When Br atom loss from gaseous RuClBr₃ to form RuClBr₂ is calculated with ωB97M-V//ωB97X-D3(BJ) (remark: not checked against measurements), the BDE(0 K) is 1.84 eV.

We ran r2SCAN+rVV10 on a 5-layer stack of MoS2 in AbA BcB CaC BcB CbC stacking (sites lettered from the bottom, anions in capitals) (remark: not checked against measurements) and found that its zone-center VBM energy with the top-side vacuum level set to zero is -5.494 eV, its layer-projected weight of the valence band maximum (VBM) on layer 1 from the bottom is 4 %, its layer-projected weight of the valence band maximum (VBM) on layer 2 from the bottom is 24 %, its layer-projected weight of the valence band maximum (VBM) on layer 3 from the bottom is 44 %, its layer-projected weight of the valence band maximum (VBM) on layer 4 from the bottom is 24 % and its layer-projected weight of the valence band maximum (VBM) on layer 5 from the bottom is 4 %.

When thiophene adsorbed on OH-terminated amorphous HfO₂ (6.7 OH nm⁻²) (1.19 nm² supercell) is calculated with transition-state theory on HSE06-D3(BJ)//r2SCAN+rVV10 (remark: not checked against measurements; one patch of a glass that a learned potential made), the Arrhenius activation energy for molecular desorption (250 °C) is 0.86 eV, the log10 of the first-order rate constant for molecular desorption in s⁻¹ at 150 °C is 5.7, the log10 of the first-order rate constant for molecular desorption in s⁻¹ at 250 °C is 7.6, the log10 of the first-order rate constant for molecular desorption in s⁻¹ at 350 °C is 9.0 and the log10 of the first-order rate constant for molecular desorption in s⁻¹ at 450 °C is 9.9.

When the gas-phase reaction SnH3(iPr) → SnH4 + propene is calculated with PBE0-D3(BJ) (remark: not checked against measurements), the ΔH_298K for the reaction is 99.8 kJ mol⁻¹ and the ΔS of reaction at T = 298 K and p = 1 bar is 140 J/(mol K).

We ran GGA-PBEsol on a 4-atom Pt cluster on bare distorted cubic TaN(100) (adsorption only, no surface reaction) (remark: the same calculation in r2SCAN+rVV10 missed its lab check; rests on an intact structure that is metastable against reacting with the surface; a soft, vacancy-free slab, unlike the real crystal) and found that its energy of the heaped or upright form less the flat-lying form is 0.84 eV.

When the gas-phase reaction TeBr2 + H2O → TeBr(OH) + HBr is calculated with transition-state theory on CCSD(T)//PBE0-D3(BJ) (remark: not checked against measurements; the barrier from the reactants' complex may be much higher), the decadic logarithm of the rate per molecule (s⁻¹) at T = 200 °C with 100 Pa of the co-reactant is -5.8, the decadic logarithm of the rate per molecule (s⁻¹) at T = 300 °C with 100 Pa of the co-reactant is -4.4 and the decadic logarithm of the rate per molecule (s⁻¹) at T = 400 °C with 100 Pa of the co-reactant is -3.3.

When the reaction AlHMe2 → C2H6Al* + H* (by C-H scission, with the H going to the surface's N; AlHMe2 = hydridodimethylaluminium) on clean TiN(100) (1.16 nm² supercell) is calculated with optB88-vdW//r2SCAN+rVV10 (remark: r2SCAN+rVV10 missed its lab check on barriers), the ΔE‡ (from the adsorbed state) is 1.59 eV and the transition-state energy referenced to the reactants at infinite separation is -0.72 eV.

We ran transition-state theory on CCSD(T)//PBE0-D3(BJ) on the gas-phase reaction BCl2(NiPr2) → BCl2(NHiPr) + propene (remark: not checked against measurements) and found that its log10 of the high-pressure-limit rate constant in s⁻¹ at 200 °C is -21.2, its log10 of the high-pressure-limit rate constant in s⁻¹ at 300 °C is -15.0 and its log10 of the high-pressure-limit rate constant in s⁻¹ at 400 °C is -10.6.

We ran RPBE on the Σ3 (110) twist grain boundary in rock-salt TaC (remark: not checked against measurements) and found that its grain-boundary energy, γGB is 2.543 J/m2.

We ran scalar-relativistic CCSD(T) on a pair of neutral Mn and Rh atoms in vacuum (lowest electronic state found, relative to the separated-atom limit) (remark: not checked against measurements; less sure, as one determinant describes the pair poorly) and found that its potential energy of interaction with the atoms 1.5 Å apart is 7.547 eV.

When a C atom (in C2H5; bonded to 2 H and C, and to Al of the surface) of reacted GaEt3 (split into C4H10Ga (on Al and O) and C2H5 (on Al)) on clean (0001) face of Al₂O₃ in the alpha phase (coverage = 0.73/nm2) is calculated with r2SCAN+rVV10 (remark: other products may be lower), the smallest bond length d(C–H) is 1.09 Å, the longest C–H bond length is 1.10 Å, the C–C bond length is 1.54 Å, the bond length between adsorbate C and surface Al is 1.98 Å and the height h above the top non-H atom of the adsorbate-free slab is 2.5 Å.

We ran PBEsol ΔSCF on r2SCAN+rVV10 geometries on a surface Mo atom (bonded to 10 Mo, and to O of the adsorbate; level with the adsorbate-free surface's top heavy atom; one of 2 alike) beside reacted SOCl2 (split into S (on Mo), O (on Mo) and 2 × Cl (on Mo)) on bare Mo(110) (coverage 0.89 per nm²) (remark: other products may be lower) and found that its Mo 3d5/2 BE (vs. EF, one-point calibration to experiment) is 227.84 eV and its ΔBE(Mo 3d5/2) vs. the substrate peak is -0.06 eV.

We ran GGA-PBEsol on Cu₃Al [Pmmn] (DFT-r2SCAN optimised structure, a0 < c0 < b0) and found that its average carrier speed at the Fermi level is 10.0 ×10⁵ m/s.

When a parallel bilayer of PtSe2 on HfS2 in AbC BcA stacking (sites lettered from the bottom, anions in capitals, strained to a common lattice) is calculated with rev-vdW-DF2 (remark: not checked against measurements), the valence band maximum with respect to the top-surface vacuum level is -5.750 eV and the energy of the conduction band bottom with the top-side vacuum level set to zero is -5.257 eV.

We ran PBE0-D3(BJ)/SMD//B3LYP-D4 with 12 explicit outer waters on the aqueous half-reaction [VO(OH)(H2O)4]²⁺ + H⁺ + e⁻ ⇌ [VO(H2O)5]²⁺ (remark: the method's mean absolute error on like measurements is 0.19 V; a structure keeps a stray imaginary mode) and found that its E°_red (vs. SHE) is 1.34 V.

When the gas-phase dissociative electron attachment e⁻ + SnF(NH2)3 → Sn(NH2)3⁻ + F is calculated with CCSD(T)//ωB97X-D3(BJ) (remark: not checked against measurements), the thermochemical threshold Eth(0 K) is 3.03 eV.